crystal; space group; case; method; remark; unpaired electrons (charge +1); unpaired electrons (charge 0); unpaired electrons (charge -1)
cristobalite-type BAsO4; I-4; interstitial B; r2SCAN with HSE06 band edges; further charges may be stable; 0.00; 1; 0.00